Formula  System  Functional  Remark  Initial-state O 1s binding energy relative to the average for oxygen in the defect-free film [eV]  Defect-induced initial-state shift in the O 1s binding energy of the same atom [eV]
a-InGaZnO4 cooled at a rate of 270 × 10¹² K/s  O atom (bonded to 3 Ga and 1 Zn; to 2 Ga and 1 Zn without the defect; 3.66 Å from the defect) at interstitial H (charge -1; as a hydroxyl; nearest metals Zn at 2.3 Å, In at 2.5 Å, In at 2.6 Å, In at 2.7 Å and In at 2.9 Å)  DFT-r2SCAN  not checked against measurements; a learned potential made the glass; metals trap two of the electrons, and in HSE06 such forms are almost never as stable as charge +1; without the cell's charged background, about 0.2 eV higher per unit of positive charge; with the core hole its sign may differ  0.54  -0.04